DFT results

Crystal & Space group & System & Theory & Atomic volume [Å^3/atom] \\
\hline
YSc$_2$InN & P4/mmm, No. 123 & -0.75% uniaxial strain along [110] & PET-OMAD-S (machine-learned potential) & 18.6 \\